Simulation summary

compound & case & functional & remark & result \\
\hline
amorphous multicomponent oxide with In, Ga and Zn cations in a mole ratio of 2:1:3 & Zn atom (bonded to 4 O; 3.67 Å from the defect) at an O vacancy (charge 0; the missing O was bonded to 1 In, 1 Ga and 2 Zn; nearest metals Zn at 1.6 Å, Zn at 1.6 Å, In at 2.0 Å, Ga at 2.3 Å and Zn at 3.3 Å) & r2SCAN meta-GGA & not checked against measurements; a learned potential made the glass; with the core hole its sign may differ & initial-state Zn 1s binding-energy shift (relative to its element's mean in the defect-free film) -0.40 eV; initial-state Zn 1s binding-energy shift (relative to the same atom without the defect) -0.14 eV \\
amorphous InGaO_x (In/Ga = 1/5) & O atom (bonded to 3 Ga at 1.85 to 1.87 Å), quenched structure 4, no defects & r²SCAN with semicore states & such values missed their lab check; a learned potential made the glass & quadrupole coupling C_Q of ¹⁷O 5.01 MHz \\
amorphous multicomponent oxide with In, Ga and Zn cations in a mole ratio of 1:3:2 & Ga atom (bonded to 4 O; 3.44 Å from the defect) at an O vacancy holding two H (charge +2; as one H on metal and a hydroxyl; the missing O was bonded to 2 Ga and 2 Zn; nearest metals Zn at 1.5 Å, Ga at 1.9 Å, Zn at 2.2 Å, Ga at 2.3 Å and Ga at 3.3 Å) & LAK on r²SCAN geometries & such values missed their lab check; a learned potential made the glass & quadrupole coupling C_Q of ⁷¹Ga -12.8 MHz \\
bulk BP (F-43m) in which Se substitutes for 3.12% of the P (N_Se = 1.3×10²¹ cm⁻³) & without spin-orbit coupling, periodic arrangement of neutral dopant atoms, undoped bulk r2SCAN cell dimensions & r2SCAN meta-GGA & the same calculation in HSE06 missed its lab check & Fermi level above the valence band edge 1.684 eV; optical effective mass of the electrons 0.432 m_e; unscreened plasma energy 2.07 eV \\